formula, system, functional, remark, log10 of the upper-bound first-order rate constant (s⁻¹) at 300 °C under 100 Pa of N2
gas-phase reaction MoOI2 → MoOI + I, -, a collision-limit estimate on ωB97M(2)//PBE0-D3(BJ) with Lindemann falloff, not checked against measurements, -15.0
gas-phase reaction Al(dmap)I2 → Al(CH3N(CH2)CH2CH(CH3)O)I + HI, dmap: 1-dimethylamino-2-propoxide, transition-state theory on PBE0-D3(BJ) with Lindemann falloff, "the same calculation in ωB97M-V missed its lab check on main-group rates; the saddle lies below the separated products; a bond opens before this saddle, over an unknown barrier", -11.2
gas-phase reaction Ir(CH2CHCH2)(CO)3 → Ir(CO)3 + CH2CHCH2, -, a collision-limit estimate on ωB97M(2)//PBE0-D3(BJ) with Lindemann falloff, not checked against measurements, -7.0
gas-phase reaction AlH2(MeCp) → AlH2 + MeCp, -, a collision-limit estimate on r2SCAN-D4//PBE0-D3(BJ) with Lindemann falloff, not checked against measurements, -9.7
gas-phase reaction CH3CH(CH3)CH3 → CH3CHCH3 + CH3, -, a collision-limit estimate on ωB97M(2)//PBE0-D3(BJ) with Lindemann falloff, not checked against measurements, -14.2
gas-phase reaction SiBrCl3 → SiCl3 + Br, -, a collision-limit estimate on ωB97M(2)//PBE0-D3(BJ) with Lindemann falloff, not checked against measurements, -18.8
the gas-phase reaction Rh(EtCp)(CO)2 → Rh(EtCp)(CO) + CO, -, a collision-limit estimate on ωB97M-V//PBE0-D3(BJ) with Lindemann falloff, not checked against measurements; a ground state's spin is unsure, -0.7
gas-phase reaction Al(CH2CHCH2)I2 → Al(CH2CHCH2)I + I, -, a collision-limit estimate on r2SCAN-D4//PBE0-D3(BJ) with Lindemann falloff, not checked against measurements, -11.3
gas-phase reaction MoF6 → MoF5 + F, -, a collision-limit estimate on ωB97M-V//PBE0-D3(BJ) with Lindemann falloff, not checked against measurements, -12.8
gas-phase reaction Mo(CH2CHCH2)Cp(CO)2 → MoCp(CO)2 + CH2CHCH2, -, a collision-limit estimate on ωB97M-V//PBE0-D3(BJ) with Lindemann falloff, not checked against measurements; a ground state's spin is unsure, -9.7
gas-phase reaction SiCl2 → SiCl + Cl, -, a collision-limit estimate on ωB97M-V//PBE0-D3(BJ) with Lindemann falloff, not checked against measurements, -30.2
gas-phase reaction CH2NH → CH2N + H, -, a collision-limit estimate on PBE0-D3(BJ) with Lindemann falloff, not checked against measurements, -19.4
gas-phase reaction Al(N(CH3)2)Br2 → Al(CH3NCH2)Br2 + H, -, a collision-limit estimate on r2SCAN-D4//PBE0-D3(BJ) with Lindemann falloff, not checked against measurements, -15.3
gas-phase reaction Al(MeCp)Cl2 → AlHCl2 + cyclo[C(CH2)CHCHCHCH], -, transition-state theory on CCSD(T)//PBE0-D3(BJ) with Lindemann falloff, "the same calculation in ωB97M-V missed its lab check on main-group rates; a bond opens before this saddle, over an unknown barrier", -6.3
gas-phase reaction Al(CH3CH(CH2)CH3)2I → Al(CH3CH(CH2)CH3)(CH3CHCH2)I + CH3, -, a collision-limit estimate on r2SCAN-D4//PBE0-D3(BJ) with Lindemann falloff, not checked against measurements, -6.5
the gas-phase reaction AlF → Al + F, -, a collision-limit estimate on r2SCAN-D4//PBE0-D3(BJ) with Lindemann falloff, not checked against measurements, -53.0
gas-phase reaction Al(CH3CH(CH2)CH3)2(CH3O) → Al(CH3CH(CH2)CH3)(CH3CHCH2)(CH3O) + CH3, -, a collision-limit estimate on r2SCAN-D4//PBE0-D3(BJ) with Lindemann falloff, not checked against measurements, -7.2
the gas-phase reaction MoOBr2 → MoOBr + Br, -, a collision-limit estimate on ωB97M-V//PBE0-D3(BJ) with Lindemann falloff, not checked against measurements, -19.4
gas-phase reaction AlCl2F → AlCl2 + F, -, a collision-limit estimate on r2SCAN-D4//PBE0-D3(BJ) with Lindemann falloff, not checked against measurements, -42.5
the gas-phase reaction Ni(Me-amd)2 → Ni(CH3NC(CH3)NCH2) + HMe-amd, "HMe-amd: N,N'-dimethylacetamidine, Me-amd: N,N'-dimethylacetamidinate", transition-state theory on ωB97M(2)//PBE0-D3(BJ) with Lindemann falloff, "the same calculation in ωB97M-V missed its lab check on main-group rates; the saddle lies below the separated products; a ground state's spin is unsure; a bond opens before this saddle, over an unknown barrier", -6.8
the gas-phase reaction Ir(CH2CHCHCH2)Cp → Ir(CH2CHCHCH2) + Cp, -, a collision-limit estimate on r2SCAN-D4//PBE0-D3(BJ) with Lindemann falloff, not checked against measurements, -24.1
gas-phase reaction Pt(MeCp)(CH3)3 → Pt(MeCp)(CH3)2 + CH3, -, a collision-limit estimate on CCSD(T)//PBE0-D3(BJ) with Lindemann falloff, not checked against measurements, -1.7
the gas-phase reaction Al(CH3CH(CH2)CH3)2(N(CH3)2) → Al(CH3CH(CH2)CH3)(CH3CHCH2)(N(CH3)2) + CH3, -, a collision-limit estimate on PBE0-D3(BJ) with Lindemann falloff, not checked against measurements, -9.9
gas-phase reaction Ni(CH2CHCH2)Cp → Ni + cyclo[CH(CH2CHCH2)CHCHCHCH], -, transition-state theory on r2SCAN-D4//PBE0-D3(BJ) with Lindemann falloff, the same calculation in ωB97M-V missed its lab check on main-group rates; the saddle lies below the separated products; a ground state's spin is unsure; the products need a change of spin, -20.3